{"formula": "In2Cr3O12(100)", "sg": "P213, no. 198", "case": "ISPIN = 1", "xc": "r2SCAN", "VBM depth below vacuum [eV]": 7.5}
{"formula": "Ca3PbTi4O12(0001)", "sg": "R-3, no. 148", "xc": "r2SCAN", "VBM depth below vacuum [eV]": 5.5}
{"formula": "BeCdSi2As4(100)", "sg": "I-4, no. 82", "xc": "r2SCAN", "VBM depth below vacuum [eV]": 5.0}
{"formula": "Ca3Al2Si3O12", "sg": "Ia-3d", "case": "(110) surface", "xc": "r2SCAN", "VBM depth below vacuum [eV]": 5.9}
{"formula": "CsHg2AuSi2Te6", "sg": "P2/c", "case": "(010) surface", "xc": "r2SCAN+rVV10", "VBM depth below vacuum [eV]": 5.2}
{"formula": "ordered CdTe0.25S0.75(11-20)", "sg": "R3m, no. 160", "xc": "r2SCAN+rVV10", "VBM depth below vacuum [eV]": 5.7}
{"formula": "ordered Ga0.2Al0.8N(11-20)", "sg": "R3m, no. 160", "xc": "r2SCAN+rVV10", "VBM depth below vacuum [eV]": 5.8}
{"formula": "CsPaP2", "sg": "R-3m", "case": "(0001) surface", "xc": "r2SCAN+rVV10", "VBM depth below vacuum [eV]": 1.4}
{"formula": "Mn2Si(P2O7)2(110)", "sg": "C2/c, no. 15", "xc": "r2SCAN+U", "VBM depth below vacuum [eV]": 7.2}
{"formula": "molybdenum trioxide(10-10)", "sg": "P63/m, no. 176", "xc": "r2SCAN+U", "VBM depth below vacuum [eV]": 8.4, "observed": "MoO3 (Pnma): ionisation energy = 9.5 eV"}
{"formula": "AlAsO4", "sg": "I41md", "case": "(100) surface", "xc": "r2SCAN+rVV10", "VBM depth below vacuum [eV]": 8.1}
{"formula": "RbKCuVTe4(010)", "sg": "P2/c, no. 13", "xc": "r2SCAN+rVV10", "VBM depth below vacuum [eV]": 4.5}
{"formula": "orthorhombic lead(II) oxide(100)", "xc": "r2SCAN", "VBM depth below vacuum [eV]": 4.9}
{"formula": "ordered In0.5Al0.5Se(001)", "sg": "C2/c, no. 15", "xc": "r2SCAN+rVV10", "VBM depth below vacuum [eV]": 5.6}
{"formula": "KGaTe2", "sg": "I4/mcm", "case": "(110) surface", "xc": "r2SCAN+rVV10", "VBM depth below vacuum [eV]": 3.3}
{"formula": "bismuthyl nitrate(100)", "sg": "Aem2, no. 39", "xc": "r2SCAN+rVV10", "VBM depth below vacuum [eV]": 8.5}
{"formula": "Ba2IF3(001)", "sg": "P4/nmm, no. 129", "xc": "r2SCAN", "VBM depth below vacuum [eV]": 7.2}
{"formula": "KLi2TaSi4O12", "sg": "C2", "case": "(001) surface", "xc": "r2SCAN", "VBM depth below vacuum [eV]": 5.1}
{"formula": "Al5P3Te3(010)", "sg": "Cc, no. 9", "xc": "r2SCAN", "VBM depth below vacuum [eV]": 4.9}
{"formula": "Hg3As4O12I2(001)", "sg": "P-1, no. 2", "xc": "r2SCAN+rVV10", "VBM depth below vacuum [eV]": 6.8}
{"formula": "Rb2Ba2Ca3H12(02-27)", "sg": "R-3, no. 148", "xc": "r2SCAN", "VBM depth below vacuum [eV]": 3.8}
{"formula": "Fe2GaV3O12(01-1)", "sg": "P-1, no. 2", "xc": "r2SCAN+U", "VBM depth below vacuum [eV]": 7.3}
{"formula": "Li3SiSe4", "sg": "P-1", "case": "(1-10) surface", "xc": "r2SCAN+rVV10", "VBM depth below vacuum [eV]": 4.7}
{"formula": "La2SnS5", "sg": "Pbam", "case": "(010) surface", "xc": "r2SCAN+rVV10", "VBM depth below vacuum [eV]": 5.9}
{"formula": "NdCuO3(111)", "sg": "C2/m, no. 12", "xc": "r2SCAN", "remark": "4f levels left out", "VBM depth below vacuum [eV]": 6.0}
{"formula": "La2AlRhO6(21-1)", "sg": "P21/c, no. 14", "xc": "r2SCAN", "VBM depth below vacuum [eV]": 5.0}
{"formula": "LiSrAs(210)", "sg": "Pnma, no. 62", "xc": "r2SCAN+rVV10", "VBM depth below vacuum [eV]": 3.9}
{"formula": "monoclinic lithium metaborate(001)", "xc": "r2SCAN", "VBM depth below vacuum [eV]": 6.6}
{"formula": "ZnAl2GeAs4(102)", "sg": "I-42m, no. 121", "xc": "r2SCAN", "VBM depth below vacuum [eV]": 5.4}
{"formula": "PbBiCuO2Te(001)", "sg": "P4/nmm, no. 129", "xc": "r2SCAN+rVV10", "VBM depth below vacuum [eV]": 2.4}
{"formula": "La3Bi5O12(110)", "sg": "I-43m, no. 217", "xc": "r2SCAN", "VBM depth below vacuum [eV]": 4.8}
{"formula": "double perovskite Ba2MgMoO6(110)", "xc": "r2SCAN+U", "VBM depth below vacuum [eV]": 5.6}